compound & system & theory & remark & log10 of the ratio of the uptake rate on W(110) to that on Si$_3$N$_4$ at 150 °C & log10 of the ratio of the uptake rate on W(110) to that on Si$_3$N$_4$ at 250 °C & log10 of the ratio of the uptake rate on W(110) to that on Si$_3$N$_4$ at 350 °C \\
\hline
bare W(110) vs. amorphous Si$_3$N$_4$ (4.3 nm⁻² NH$_2$, 4.3 nm⁻² NH) & initial uptake of bis(cyclopentadienyl)dimethylhafnium after the inhibitor acetic acid (100 Pa; a layer with a one-molecule gap in each cell wherever it stays), precursor pressure at the surface 10 Pa & transition-state theory on optB88-vdW//r2SCAN+rVV10 (no better than guessing on published processes) & r2SCAN+rVV10 missed its lab check on sticking probabilities; first steps on ideal surfaces, not a film's selectivity; one patch of a glass that a learned potential made; the slab has a lower form; this approach missed its lab check on selectivity; uptake on Si3N4 may be too low; uptake on W(110) may be too low & -32.9 & -26.8 & -22.6 \\